DFT results

hexagonal NTa (P6̄m2, No. 187), WC-type, equibiaxial tensile strain in the (101̄0) plane, relaxed along the plane normal by r2SCAN meta-GGA → distance between the Ta-N neighbours that the load stretches most (at 10% biaxial strain) 2.420 Å, distance between the Ta-N neighbours that the load stretches most (at 12% biaxial strain) 2.465 Å, distance between the Ta-N neighbours that the load stretches most (at 14% biaxial strain) 2.513 Å, distance between the Ta-N neighbours that the load stretches most (at 16% biaxial strain) 2.566 Å, distance between the Ta-N neighbours that the load stretches most (at 17% biaxial strain) 2.591 Å, distance between the Ta-N neighbours that the load stretches most (at 18% biaxial strain) 2.638 Å